| Crystal | Space group | Case | Theory | Result |
|---|---|---|---|---|
| Hf3PTe3 | P21/m, monoclinic | neutral tellurium-site vacancy (3-fold site), 28 atoms per supercell | HSE06 | density of states within about 0.4 eV of the Fermi level 0.328 states/eV per atom |
| CoAg2Cu2 | Fmmm, orthorhombic | - | HSE06 | density of states within about 0.4 eV of the Fermi level 0.251 states/eV per atom; spin polarisation near the Fermi level -9.74 %; largest spin moment on one atom 1.900 μB |
| Mg2NiAg | Fm-3m, cubic | - | HSE06 | density of states within about 0.4 eV of the Fermi level 0.323 states/eV per atom |
| Pt2Ni3CuAl6 | Cm | Ga substituting for Pt (next to 8 Al, 1 Cu, 4 Ni and 1 Pt), 1 in 6 | PBEsol | density of states within about 0.4 eV of the Fermi level 0.280 states/eV per atom |
| Y6Cu4AgAu | I4/mmm, tetragonal | - | r2SCAN | density of states within about 0.4 eV of the Fermi level 0.623 states/eV per atom; Young's modulus (Hill average) 86.67 GPa; energy of mixing from Y3Cu2Au and Y3Cu2Ag in the P4/mmm structure -1.780 meV/atom |
| Sr4Zn | I4/mmm, tetragonal | neutral interstitial zinc, 25 atoms per supercell | r2SCAN+rVV10 | density of states within about 0.4 eV of the Fermi level 1.005 states/eV per atom |
| Nb4Ru | P-1, triclinic | neutral hydrogen interstitial, 35 atoms per supercell | HSE06 | density of states within about 0.4 eV of the Fermi level 0.570 states/eV per atom |
| RhCu2In | I-4m2 | neutral In-on-Rh antisite, 32-atom cell | HSE06 | density of states within about 0.4 eV of the Fermi level 0.283 states/eV per atom |